First-principles data

| Formula | Symmetry | System | Theory | Result |
|---|---|---|---|---|
| hexagonal Ir₂Mg₃RhSn₃ | P-62m | - | HSE06 | density of states within about 0.4 eV of the Fermi level 0.343 states/eV per atom |
| trigonal sodium hexachloromolybdate(III) | P-31c | vanadium incorporated on the Mo sublattice, on 1 of 4 sublattice sites | r²SCAN | lattice constant a 6.838 Å; lattice constant c 12.24 Å; mean distance from the doped site to its 6 nearest neighbours 2.402 Å; change in volume per atom -0.646 % |